Computed values

Task: estimate the phonons at Γ and the response to a field (r²SCAN+rVV10) result for triclinic KAg3Sn4Ge3Si3As12 [#1].
Answer: AMSET input static dielectric constant ε0 17.9 and effective phonon energy for polar optical scattering 12 meV

Q: What does DFT-r2SCAN give for trigonal calcium metaniobate (CaNb2O6) [#162]?
A: The calculated density is 4.48 g/cc and the cohesive energy of the solid is 6.62 eV atom⁻¹.
Experiment gives CaNb2O6 (orthorhombic, Pbcn) a density of 4.7 g/cm³ (single crystal, directly measured, not X-ray, direct density measurement).

Q: What does DFT-r2SCAN give for Y2CrO6 [P42/nnm]?
A: The theoretical direct band gap is 2.70 eV.

Task: estimate the DFT-r2SCAN result for the (101) surface of Pb4Sn2TaSbO13 [P21].
Answer: ionization potential (IP) 5.74 eV

Task: estimate the Boltzmann equation in PET-OMat, on a structure that the potential relaxed and DFT didn't result for CuPdO2 [Pmna] (temperature: 300).
Answer: relative coherence contribution to the lattice thermal conductivity at 300 K (BTE, machine-learned potential) 0.43 %, fraction of the scattering of heat-carrying phonons arising from four-phonon (4ph) processes at 300 K in a Boltzmann transport calculation with a machine learning interatomic potential (MLIP) 10.0 %, mean free path above which phonons carry half of the heat at 300 K (Boltzmann transport, machine-learned potential) 114.0 nm, κL along a at 300 K (MLIP, BTE) 38.97 W/m·K, lattice thermal conductivity along the b axis at 300 K from the Boltzmann transport equation with a machine-learning potential 29.87 W/m·K and MLIP-based BTE lattice thermal conductivity along c at 300 K 35.70 W/m·K

Q: What does DFT-r2SCAN give for ScMgB4 [Immm]?
A: The modulus of elasticity in shear is 169 GPa and the Young's modulus E is 383 GPa.

Task: estimate the DFT-r2SCAN result for monoclinic hafnium titanate (HfTiO4) [#13].
Answer: V/N 11.1 Å³/atom

Task: estimate the DFT-r2SCAN result for hexagonal In2Ga3O7 [#194].
Answer: heat of formation -1.85 eV atom⁻¹

Task: estimate the DFT-HSE06 result for tetragonal Be2AlPN4 [#121] (temperature: 300).
Answer: maximum directional lattice thermal conductivity κ_lat at T = 300 K (BTE with HSE06 force constants) 148.05 W/m·K, orientation-averaged phonon thermal conductivity at 300 K excluding phonon-isotope scattering (BTE with the HSE06 hybrid functional) 136.22 W/m·K, fraction of the scattering of heat-carrying phonons arising from four-phonon (4ph) processes in an HSE06 Boltzmann transport calculation at 300 K 1.9 %, mean free path above which phonons carry half of the heat at 300 K (Boltzmann transport, HSE06) 172.0 nm, lattice thermal conductivity along the a axis at 300 K from the Boltzmann transport equation with HSE06 148.05 W/m·K and phononic thermal conductivity κph parallel to the crystallographic b axis at 300 K from the BTE at the HSE06 level 148.05 W/m·K

Q: What does r²SCANh, of the electrons alone, at long wavelengths give for rhombohedral SrGa2As2O [#160]?
A: The refractive index anisotropy (Δn) is 0.501 and the refr. index is 2.765.

Task: estimate the DFT-r2SCAN result for the (132) surface of Y3Pt3InSb2 [Imm2].
Answer: surface energy γ 1.15 J m⁻²

Task: estimate the Boltzmann equation in r²SCAN+U result for rhombohedral dimolybdenum trioxide (Mo2O3) [#167] (remark: without scattering by spins).
Answer: r2SCAN+U Boltzmann-transport phonon thermal conductivity anisotropy factor (highest/lowest direction) at T = 300 K 1.66, r2SCAN+U BTE phonon thermal conductivity κph in the direction of poorest heat conduction at 300 K 23.68 W/m·K and average κ_lat (r2SCAN+U, 300 K) 28.88 W/m·K